Calculated properties

With LAK on r²SCAN geometries, we obtain for an O atom (bonded to 2 In and 1 Ga; to 3 In and 1 Ga without the defect; 2.53 Å from the defect) at interstitial H (charge -1; as H on metal; nearest metals In at 1.7 Å, In at 2.3 Å, Ga at 3.0 Å, In at 3.1 Å and Ga at 3.1 Å) in amorphous In-Ga oxide (In:Ga = 1:2) (remark: such values missed their lab check; a learned potential made the glass; usually not the lowest form at this charge) a quadrupole coupling C_Q of ¹⁷O of 3.43 MHz.
With DFT (r2SCAN), we obtain for an O atom (bonded to 1 Ga and 3 Zn; 3.39 Å from the defect) at an O vacancy (charge +2; the missing O was bonded to 1 Ga and 3 Zn; nearest metals Zn at 2.3 Å, Zn at 2.4 Å, Zn at 2.5 Å, Ga at 3.1 Å and Zn at 3.4 Å) in amorphous gallium zinc oxide with an atomic Ga:Zn ratio of 1:5 (remark: such values missed their lab check; a learned potential made the glass; includes a lasting rearrangement of the glass) a quadrupole coupling C_Q of ¹⁷O of 1.77 MHz and a field-gradient asymmetry η of 0.88.
With LAK on r²SCAN geometries, we obtain for an O atom (bonded to 2 In and 2 Zn; 2.44 Å from the defect) at interstitial H (charge -1; as a hydroxyl; nearest metals Zn at 2.6 Å, Zn at 2.6 Å, Zn at 2.6 Å, Ga at 2.7 Å and Zn at 2.7 Å) in amorphous In-Ga-Zn oxide (In:Ga:Zn = 1:3:6) (remark: such values missed their lab check; a learned potential made the glass; metals trap two of the electrons, and in HSE06 such forms are almost never as stable as charge +1; includes a lasting rearrangement of the glass) a quadrupole coupling C_Q of ¹⁷O of 3.60 MHz.
Calculations on an O atom (bonded to 1 Ga and 2 Zn; 3.48 Å from the defect) at an O vacancy (charge +2; the missing O was bonded to 2 Ga and 1 Zn; nearest metals Ga at 2.0 Å, Ga at 2.1 Å, Zn at 2.1 Å, Ga at 2.2 Å and Ga at 3.2 Å) in amorphous gallium zinc oxide with an atomic Ga:Zn ratio of 1:1 with DFT (r2SCAN) (remark: such values missed their lab check; a learned potential made the glass; includes a lasting rearrangement of the glass) yield a quadrupole coupling C_Q of ¹⁷O of 5.98 MHz and a field-gradient asymmetry η of 0.05.